formula, symmetry, system, theory, remark, result
Na3VBr6, No. 5, -, HSEsol, -, calculated energy gap between occupied and unoccupied states 2.609 eV; largest atomic spin magnetic moment 1.945 Bohr magnetons
ordered In0.75Al0.25Sb, No. 6, -, LDA, -, calculated energy gap between occupied and unoccupied states 0.000 eV
InGaAsSb, No. 25, "neutral In-on-As antisite (site 3 of 3), 24-atom cell", SOGGA11-X, "doubtful: the moment doesn't fit the electron count, so bands are partly filled on this k-mesh", calculated energy gap between occupied and unoccupied states 0.000 eV; net magnetic moment of the simulation cell (spin only) 0.500 Bohr magnetons; largest atomic spin magnetic moment 0.099 Bohr magnetons
In3Ga5P2Sb6, Pmm2, "neutral P vacancy (next to 4 Ga), 32-atom cell", LDA, -, calculated energy gap between occupied and unoccupied states 0.000 eV
In3PAs2, No. 4, -, LDA, -, calculated energy gap between occupied and unoccupied states 0.023 eV
ordered InP0.5Sb0.5, No. 1, "neutral P-on-Sb antisite (site 2 of 2), 36-atom cell", PBEsol, -, calculated energy gap between occupied and unoccupied states 0.000 eV
ordered Mg0.5Zn0.5O, No. 156, "Ag substitutional on Mg (site 2 of 3), 1 in 9", PBEsol, -, calculated energy gap between occupied and unoccupied states 0.000 eV
CuFeCl3Br, P1, "neutral Fe-on-Cu antisite, 24-atom cell", HSE06, -, calculated energy gap between occupied and unoccupied states 0.862 eV; net magnetic moment of the simulation cell (spin only) 3 Bohr magnetons; largest atomic spin magnetic moment 3.957 Bohr magnetons